## chlorinated monoclinic HfO2(-111), with 2.3 terminal Cl and 6.9 bridging Cl per nm², one impact of a neutral 50 eV Ar atom, incident along the normal, aimed at a point 0.1 Å from the highest Hf atom, on a line that passes 0.10 Å from Hf at the top and 1.27 Å from O 1.5 Å below the top, slab at 0 K, depths below the host's highest atom, negative above it
r2SCAN molecular dynamics results
remark: one trajectory, not a mean
ΔE$_{pot}$(t = 26 fs): 39.32 eV
ΔE$_{pot}$(t = 33.8 fs): 7.03 eV
ΔE$_{pot}$(t = 40.7 fs): 6.49 eV
ΔE$_{pot}$(t = 47.4 fs): 8.18 eV
ΔE$_{pot}$(t = 60.6 fs): 10.08 eV
ΔE$_{pot}$(t = 67.1 fs): 13.15 eV